According to DFT-r2SCAN, Zr2CoCuSn2 (space group I-42d) has a V/N of 19.4 Å³/atom.

According to the study of adsorption in HSE06 (starting from r²SCAN's structures), the (021) surface of Cu2NiO3 (space group Pmmn) (slab: large) has a hydrogen adsorption energy calculated with the HSE06 hybrid functional of -1.114 eV.

At the DFT-r2SCAN level, a dilute Mo solute in HfTiC2 (space group R-3m) shows a solution energy of Mo of -0.54 eV, an enthalpy of solution of Mo at saturation of 0.11 eV and a Mo-induced volume change per dopant atom of -0.8 Å³.

At the DFT-r2SCAN level, the (101) surface of Y2Pd4Ga3 (space group Cmce) shows a r²SCAN ΔE_ads(C) of 2.725 eV, a r2SCAN-calculated adsorption energy E_ads for CH3 of 0.24 eV and an atomic carbon adsorption energy minus CH3 adsorption energy from the r²SCAN meta-GGA of 2.48 eV.

At the DFT-r2SCAN level, Sc5Sn(621) (space group Cmcm) shows a γ_surf of 1.16 J/m2.

At the DFT-r2SCAN level, Tm7IrS5 (space group Cmc21) shows a formation enthalpy of -1.92 eV/atom.

According to DFT-r2SCAN, BaSrHfSnO6 (space group F-43m) has a formation enthalpy of -3.06 eV/atom.

According to the study of doping limits (r²SCAN, against HSE06's band edges), K3BP2 (space group C2/c) has an n-type doping limit below the conduction band minimum of -0.01 eV, an E_pin(p-type) − E_VBM of -0.06 eV and a doping limit (lesser of n-type and p-type) of -0.06 eV.